| compound | space group | system | functional | remark | result |
|---|---|---|---|---|---|
| amorphous In-Zn-O with In:Zn = 1:5 | - | O atom (bonded to 1 In and 4 Zn; to 4 Zn without the defect; 3.46 Å from the defect) at interstitial H (charge +1; as a hydroxyl; nearest metals Zn at 2.3 Å, Zn at 2.3 Å, Zn at 2.6 Å, Zn at 2.6 Å and Zn at 2.7 Å) | HSE06 on r2SCAN geometries | such values missed their lab check; a learned potential made the glass; the sign means little, as η is near 1 | ¹⁷O quadrupolar coupling constant C_Q 1.02 MHz |
| monoclinic ZrO2 | P2_1/c, no. 14 | C interstitial defect (C_i), overall spin moment 1 μB when the defect charge is +3, 0 μB when it is +2, metastable arrangement when it is +3 | DFT-r2SCAN | one charge is never the lowest (negative U); from an extrapolated curve; such values missed their lab check | relaxation energy in charge state +3, from the equilibrium geometry of charge state +2 1.02 eV; S (q = +3, from the q = +2 geometry) 22 |
| alpha-cristobalite SiO2 (101) surface carrying 4.9 × 10¹⁴ single silanols/cm² | - | band of the Si-O stretch of OH bonded to Si (mixed with the motion of the slab's own bonds; 3 modes per cell) at the reacting site after the step O-HfCl3* + HCOOH → O-HfCl2(O2CH)* + HCl (earlier: HfCl4 binds at O-H and loses Cl as HCl), lateral cell size 1.6 nm² | r2SCAN+rVV10 | such values missed their lab check in r2SCAN+rVV10; the product may have lower forms | harmonic wave number of the lowest-energy mode in the band 947 cm-1; harmonic wavenumber of the highest mode in the band 983 cm-1; harmonic vibrational frequency for an electric field normal to the surface 954 cm-1; harmonic wavenumber for an electric field parallel to the surface 962 cm-1 |
| exchange reaction PtF6(g) + Al(CH3)3(g) → Pt(CH3)F5(g) + Al(CH3)2F(g) | - | - | ωB97X-D3(BJ) | a species has a lower, rearranged form; a species is a high-lying triplet, not what would really form | reaction entropy ΔSr (298 K, 1 bar) 45.1 J/(mol K) |
| α-Al2O3 | - | Mg–Zr complex (Mg_Al–Zr_Al), charge +1, spin 1/2, about C1 symmetry, nucleus: O with 4 Al at 1.89 to 2.07 Å, 2.37 Å from the atom with the most spin | PBEsol on HSE06 geometries | - | ¹⁷O isotropic hyperfine coupling constant -21.0 MHz; uniaxial hyperfine constant b of the oxygen-17 nucleus (A∥ = a + 2b) -42.8 MHz; ¹⁷O CQ -2.68 MHz; atomic spin population (Voronoi partitioning) 0.267 electrons |
| initial complex formed between Ti(CH3O)2Br2 and CH3OH in the gas phase before protolytic cleavage to Ti(CH3O)3Br and HBr | - | spin multiplicity 1 | ωB97X-D3(BJ) | - | r(H–Br) for the bond made in the reaction 2.62 Å; Mayer bond order of the H–Br bond formed in the reaction 0.03 |
| N* on Ru(0001) in the presence of 1.9 adsorbed MeCp per nm² | - | simulation cell of 1.59 nm² in the surface plane | RPBE//rev-vdW-DF2 | the same calculation in rev-vdW-DF2 missed its lab check on clean surfaces; the clean surface's cell may differ in width | change in adsorption energy relative to the clean surface (positive = weaker binding) -0.01 eV |
| gas-phase InF3 + Ga(CH3)3 ligand-exchange product complex before dissociation into In(CH3)F2 and Ga(CH3)2F | - | spin multiplicity 1 | r2SCAN-D4//ωB97X-D3(BJ) | not checked against measurements | H_rel (298 K, separated reactants as zero) -285.0 kJ mol⁻¹ |
| Hf(NH)F* dissociation to HfNF* + H* on the HfN(100) surface exposing both Hf and N | - | - | optB88-vdW//rev-vdW-DF2 | the same calculation in rev-vdW-DF2 missed its lab check; the barrier may be too low, as DFT didn't follow the whole path | energy barrier for the surface reaction from the adsorbed initial state 1.21 eV |
| BCl3/TiO2-terminated tetragonal SrTiO3(001) (clean) | - | undissociated, 0.83 molecules/nm² | r2SCAN+rVV10 | the real surface's reconstruction is left out | surface distortion energy 1.31 eV; deformation energy of the adsorbate 2.45 eV; interaction energy of the deformed adsorbate and surface -6.34 eV; ΔEc,nl on adsorption (nonlocal dispersion term) -0.41 eV; ΔZPE of adsorption 0.03 eV; largest harmonic wavenumber of the adsorbed species 1095 cm-1 |
| amorphous Si40O70 cell representing SiOₓ at x = 1.75 | - | reaction Si-Si + NH3 → Si-NH2 + H-Si of one molecule with one Si-Si bond, one 2.37 Å bond screened for low saddle-point energy, nearest neighbours 2 O plus 2 Si for the attacked Si and 3 O plus 1 Si for the leaving Si, whose remaining bonds lie 103°, 112° and 117° from this one | r2SCAN on r2SCAN+rVV10 geometries | not checked against measurements; the glass is a bond-switching model | E(pre-reaction complex) − E(empty glass) − E(free molecule) -0.21 eV |
| heavily doped InGaZnO4 (R3m) in which 1.4×10²¹ lanthanum atoms per cm³ replace 11.1% of the indium atoms | - | crystal with separate Ga and Zn layers, periodically repeated neutral dopants, lattice parameters fixed at the undoped r2SCAN values | DFT-r2SCAN | not checked against measurements | mean normal strain (εxx + εyy + εzz)/3 on freeing the cell 0.480 %; Δc/c upon cell relaxation -0.240 %; lattice strain perpendicular to the c axis upon cell relaxation 0.840 %; relative change in lattice parameter per unit dopant concentration 3.52 Å^3; calculated bandgap variation arising from impurity-induced lattice strain alone -0.037 eV |
| initially clean W(100) after adsorption of 20.0 F atoms per nm² | - | lateral cell area of 0.80 nm² | r2SCAN+rVV10 | a rebuilt layer, which a real surface needn't reach; r2SCAN+rVV10's magnetism here may be an artefact; this method missed its lab check on level shifts | WF 5.97 eV; Δφ vs. the unmodified surface 1.54 eV |
| a shorted capacitor of polar (Pca21) Hf0.5Zr0.5O2 (001) between Pt(111) electrodes | - | 8 cation planes thick, ordered alloy, fcc Pt strained to fit the film, abrupt single-domain model, polarization counted from cubic fluorite | LDA on r2SCAN+rVV10 geometries | the same calculation in r2SCAN+rVV10 missed its lab check; the electrode is strained by up to 5.7%; an electrode reconstructed; includes any change in the interface's bonding | change in electron barrier height on polarisation reversal (pointing away from the electrode minus towards it) -0.39 eV |
| gaseous GaMe(PH3) | - | name: methyl(phosphine)gallium | binary-encounter-Bethe (BEB) theory on G0W0 levels//ωB97X-D3(BJ) | not checked against measurements | E(σ_max) for electron-impact ionization 62 eV |
| IrCl3 adsorbed on Ir(111) already carrying 4.8 C2H5 adsorbates per square nanometre | - | simulation cell of 1.03 nm² in the surface plane | RPBE//rev-vdW-DF2 | the same calculation in rev-vdW-DF2 missed its lab check on clean surfaces; it may split as it lands | change in adsorption energy relative to the clean surface (positive = weaker binding) 1.79 eV |
| manganese-doped ZnO, hexagonal BN-like polymorph with planarity enforced, 16.7% cation-site doping | - | relaxed lattice parameters and positions (zero stress), one Zn40Mn8O48 SQS, no configurational averaging | r2SCAN+rVV10 | - | Q_Bader(Zn), mean 1.30 e; Q_Bader(Mn), mean 1.47 e; Q_Bader(O), mean -1.33 e |
| amorphous In-Ga-O with In:Ga = 1:2 | - | O atom (bonded to 2 In and 1 Ga; 3.53 Å from the defect) at an O vacancy (charge +2; the missing O was bonded to 2 In and 1 Ga; nearest metals In at 1.6 Å, Ga at 2.6 Å, In at 2.6 Å, Ga at 3.1 Å and Ga at 3.6 Å) | DFT-r2SCAN | not checked against measurements; a learned potential made the glass; includes a lasting rearrangement of the glass; without the cell's charged background, about 0.2 eV higher per unit of positive charge; with the core hole its sign may differ | O 1s binding energy shift without final-state effects, relative to the O average in the defect-free film -0.22 eV; O 1s BE shift (initial state only, same atom, defective minus pristine) -0.09 eV |
| NiSi2 | Fm-3m, no. 225 | Co randomly substituted for Ni, Ni-site fraction 9%, overall site fraction 2.9/100 | r2SCAN on PBEsol geometries | - | rough proportion of the projected density of states (PDOS) at the Fermi energy due to nickel 60 %; rough proportion of the projected density of states (PDOS) at the Fermi energy due to silicon 34 %; rough proportion of the projected density of states (PDOS) at the Fermi energy due to cobalt 6 % |
| a single Zn adatom at a B step (with a triangular microfacet) of Pd(111) | - | - | transition-state theory on PBEsol | the same calculation in r2SCAN+rVV10 missed its lab check on barriers; the program warned about an electronic state; the prefactor is assumed, and may be tenfold off | single-path rate of adatom descent at the step via atomic exchange at 25 °C 5.2e+06 s⁻¹; single-path rate of adatom descent at the step via atomic exchange at 100 °C 7e+07 s⁻¹; single-path rate of adatom descent at the step via atomic exchange at 250 °C 1.4e+09 s⁻¹; single-path rate of adatom descent at the step via atomic exchange at 400 °C 7.1e+09 s⁻¹ |
| aqueous MoO2(OH)-OMoO2OH + HF + H3O⁺ reaction (Mo–O cleavage, MoO3 cluster model) | - | route starting with metal binding of the new group, in 1 M pre-associated etchant with 3 extra explicit solvent waters | PBE0-D3(BJ)/SMD//B3LYP-D4 | this method missed its lab check; includes the metal's uptake of water; the metal may hold too few waters; forms with a further bridge, which can be much lower, were left out | Gibbs free energy of association of the separated reactants into the reactant complex at 25 °C 43.4 kJ mol⁻¹; G_rel of the 1st TS (forming Mo–F bond, 25 °C, zero at separated reactants) 33.3 kJ mol⁻¹; free energy of intermediate 1 (bond not yet cleaved, new ligand other than water bound to the metal) at 25 °C with respect to the separated reactants 7.1 kJ mol⁻¹; relative Gibbs energy ΔG of INT2 (bond uncleaved, incoming non-water group bound to the metal, 25 °C, separated reactants as zero) 36.6 kJ mol⁻¹; free energy of the product complex with respect to the isolated reactants at 25 °C 26.8 kJ mol⁻¹ |
| Si22C22O33H66 model of organosilicate glass (SiCOH) with a methyl-to-silicon ratio of 1 | - | reaction Si-O + H2S → Si-SH + H-O of one molecule with one Si-O bond, one 1.64 Å bond screened for a low transition-state energy, first shell of attacked Si: 3 O and 1 C, of leaving O: 2 Si at 127° from the bond, molecule at the site but not yet reacted | r2SCAN+rVV10 | the glass is a bond-switching model | internuclear distance r between the attacked silicon and the leaving oxygen 1.65 Å; internuclear distance r between the attacked silicon and the sulfur of the attacking molecule 4.01 Å; separation between the incoming molecule's S and the transferred H 1.35 Å; distance d(O–H) between the leaving and transferred atoms 2.13 Å |
| m-HfO2 | - | In–H complex (In_Hf–H_i), total spin moment of 0 μB in the 0 charge state and 1 μB in the -1 charge state | HISS | one charge is never the lowest (negative U) | mass-weighted atomic displacement between the relaxed 0 and -1 charge states 2.46 amu^½ Å; largest shift in atomic position between the relaxed 0 and -1 charge states 0.20 Å |
| monoclinic (P21/c) HfO2 with In on 6.25% of the cation sites and compensating vacancies on 1.56% of the O sites | - | clamped to the polar phase's (001) plane at +2% biaxial strain, in its own lowest orientation, one quasi-random Hf30In2O63 cell | HSE06 on r2SCAN+rVV10 geometries | not checked against measurements | energy referenced to the polar Pca21 film -93.0 meV per formula unit |
| gaseous Cu(acac)(CH3) | - | acac: acetylacetonate | ωB97X-D3(BJ) | - | net dipole moment 2.66 D |
| Al(CH3)2ClF* → Al(CH3)ClF* + CH3* on D0₂₃ ZrAl3(110) (Al-terminated) | - | - | harmonic transition-state theory on optB88-vdW//rev-vdW-DF2 | the same calculation in rev-vdW-DF2 missed its lab check on barriers | log10 of the forward rate coefficient in s⁻¹ at 200 °C 1.4; log10 of the forward rate coefficient in s⁻¹ at 300 °C 3.2; log10 of the forward rate coefficient in s⁻¹ at 400 °C 4.4; log10 of the reverse rate coefficient in s⁻¹ per surface site at 300 °C, for unit coverages of the reacting species 2.2 |
| fluorinated rutile SnO2(110), with 9.3 F per nm² | - | reaction Sn* + 4 F* + CH3CN(g) → Sn vacancy + SnF4(CH3CN)(g) at a top Sn atom (originally bonded to 5 O and 1 F), 1.29 nm² cell | RPBE//r2SCAN+rVV10 | not checked against measurements; sensitive to the slab's thickness | ΔE_rxn per atom removed (overall reaction) 2.20 eV |
| GaP | F-43m, no. 216 | primary knock-on phosphorus atom, T = 0 K, 144 atoms, CN = 4 (Ga), initial velocity along [1 0.08 0.09], 55° off the PKA→bonded neighbor vector, impact parameter b = 1.4 Å to Ga 4.3 Å ahead | r2SCAN molecular dynamics | not checked against measurements | stored defect energy after relaxation (15.7 eV PKA) 7.65 eV; stored defect energy after relaxation (17.2 eV PKA) 7.66 eV |
| zinc blende GaN co-doped with 25% Sr and 25% Ti on the cation sites | - | relaxed lattice parameters and positions (zero stress), one Ga24Sr12Ti12N48 SQS, no configurational averaging | HSE06 on r2SCAN+rVV10 geometries | this method missed its lab check | calculated band-gap energy (counting any defect levels) 1.7 eV |
| heavily silicon-doped AlN (P63mc, 2.78% of the aluminum replaced, 1.3×10²¹ dopant atoms/cm³) | - | neutral-dopant supercell, cell held at the pristine r2SCAN lattice, mirror-only site symmetry, spin-orbit coupling omitted | DFT-r2SCAN | not checked against measurements; another form is close in energy, and other methods may prefer it; one dopant per cell can't show mixed charge states | number of free charge carriers in the host bands per impurity atom 0.00 |
| entrance-channel complex of the gas-phase YCl3 + SiH2Cl2 → Y(SiHCl2)Cl2 + HCl silylation | - | spin multiplicity 1 | r2SCAN-D4//ωB97X-D3(BJ) | not checked against measurements | H_rel (298 K, separated reactants as zero) -60.1 kJ mol⁻¹ |
| interstitial Ge near the interface of HfO2/SiO2 on Si0.75Ge0.25(001) strained to Si | - | 0.3 Å into the Si0.75Ge0.25 from interface 4, the lower (001) face of Si0.75Ge0.25 against SiO2, bonded to 3 Ge + 2 Si at charge +2, bonded to 1 Ge + 1 H + 1 Si at charge -1 | TASK | one site in one model; one charge is only metastable; the defect moves or rebonds away from this site; the same calculation in HSE06 missed its lab check | trap energy ET − EV for the +2/0 transition, with respect to the Si0.75Ge0.25 valence band -0.59 eV; trap energy ET − EV for the +1/0 transition, with respect to the Si0.75Ge0.25 valence band -0.90 eV; trap energy ET − EV for the 0/-1 transition, with respect to the Si0.75Ge0.25 valence band 1.48 eV |